Simulation summary

cyclo-CH₂CH₂CHCHCH adsorbed on Ir(100)
functional: rev-vdW-DF2
net Bader charge on the adsorbate: -0.10 e
work function change on adsorption (one adsorbate per 1.19 nm²): -0.89 eV
highest harmonic wavenumber of the adsorbate: 2997 cm-1

NO adsorbate on Ru(0001) predosed with 2.9 tmm per square nanometre, 1.02 nm² cell, tmm: trimethylenemethane
functional: rev-vdW-DF2
net Bader charge on the adsorbate: -0.80 e
work function change on adsorption: 0.32 eV
highest harmonic wavenumber of the adsorbate: 1299 cm-1

Ta(NtBu)(NEt2)3 adsorbed on a free monolayer of h-BN, coverage 0.74 per nm², intact
functional: r²SCAN+rVV10
net Bader charge on the adsorbate: -0.01 e
vacuum level shift on adsorption: -0.11 eV

CH₂C(CH₂)N–NiSi(010) adsorption system (nickel/silicon surface termination, Miller indices in the b < a < c setting)
functional: rev-vdW-DF2
net Bader charge on the adsorbate: -1.92 e
work function change on adsorption (one adsorbate per 1.16 nm²): -0.43 eV
highest harmonic wavenumber of the adsorbate: 3115 cm-1

AlCl3 adsorbed on Al-terminated RuAl(100) precovered with 1.9 dmbd per nm², 1.61 nm² cell, dmbd: 2,3-dimethylbutadiene
functional: rev-vdW-DF2
net Bader charge on the adsorbate: -0.46 e
work function change on adsorption: 0.35 eV
highest harmonic wavenumber of the adsorbate: 445 cm-1

RuO₄ on aminated m-HfO₂(001) (3.8 bridging NH₂ and 3.8 bridging OH per nm²), coverage 0.95 per nm², intact
functional: r²SCAN+rVV10
remark: the surface is metastable, as it has a lower form
net Bader charge on the adsorbate: -0.19 e
vacuum level shift on adsorption: 0.16 eV

WCl₅ adsorbed on germanium (100)-(2×1) with one OH and one H on every dimer, the OH groups lined up on the same side of the row, coverage 0.78 per nm², intact
functional: r²SCAN+rVV10
remark: a bond of the surface opens
net Bader charge on the adsorbate: -0.45 e
vacuum level shift on adsorption: 1.11 eV
magnitude of the adsorbate's Hirshfeld spin moment: 1.01 μB

Mo(CO)₆ on fluorinated rutile SnO₂(110) (4.7 terminal F and 4.7 bridging F per nm²), coverage 0.78 per nm², intact
functional: r²SCAN+rVV10
remark: the gap nearly closes, so it's sensitive to the cell and method
net Bader charge on the adsorbate: 0.31 e
vacuum level shift on adsorption: -1.43 eV
magnitude of the adsorbate's Hirshfeld spin moment: 0.32 μB

Co(acac)2 adsorbed on Co/Si-terminated CoSi(100) precovered with 5.1 CH3 per nm², 1.56 nm² cell, acac: acetylacetonate
functional: rev-vdW-DF2
net Bader charge on the adsorbate: -0.05 e
work function change on adsorption: 0.05 eV
highest harmonic wavenumber of the adsorbate: 3104 cm-1

CF₂ adsorbed on low-cristobalite SiO₂(101) with a surface NH₂ density of 4.9 nm⁻², coverage 0.61 per nm², intact
functional: r²SCAN+rVV10
remark: the surface is metastable, as it has a lower form; at best metastable, as a reacted form is lower in r2SCAN+rVV10
net Bader charge on the adsorbate: -0.30 e
vacuum level shift on adsorption: 0.68 eV

O₃(ads) on Rh(111) precovered with cyclopentadienyl (Cp) groups at 1.9 per nm², 1.57 nm² cell
functional: rev-vdW-DF2
remark: includes a transfer of charge that depends on the cell, and is probably overstated; an adsorbed state may be short-lived; only a state on top of the layer, and a chemisorbed one may have been missed; it may split as it lands
net Bader charge on the adsorbate: -0.53 e
work function change on adsorption: 0.90 eV
highest harmonic wavenumber of the adsorbate: 1023 cm-1

adsorbed CH₄ on the Si-terminated tetragonal-phase WSi₂(112) slab with a preadsorbed CH₃ coverage of 4.8 nm⁻², 1.24 nm² cell
functional: rev-vdW-DF2
net Bader charge on the adsorbate: -0.01 e
work function change on adsorption: -0.03 eV
highest harmonic wavenumber of the adsorbate: 3057 cm-1